First-principles data

- BaMn2As2(101) surface (I4/mmm, tetragonal), d_slab = 11.2 Å: PBE (remark: not the ground state) density of states within about 0.2 eV of the Fermi level 0.628 states/eV per atom, spin polarisation near the Fermi level -12.37 %, largest spin moment on one atom 2.957 μB
- TaWN2(11-20) surface (P-6m2, hexagonal), d_slab = 4.3 Å: rev-vdW-DF2 density of states within about 0.2 eV of the Fermi level 0.808 states/eV per atom
- TiMoN(110) surface (I41md, tetragonal), d_slab = 5.9 Å: PBEsol density of states within about 0.2 eV of the Fermi level 0.952 states/eV per atom
- MoNbAs2(10-10) surface (P-3m1, trigonal), d_slab = 14.4 Å: PBEsol density of states within about 0.2 eV of the Fermi level 0.530 states/eV per atom